La3Ru2Ge3 in C2/m, +2% biaxial strain in the (010) plane by hybrid DFT (HSE06) → mean atomic volume 24.5 Å³/atom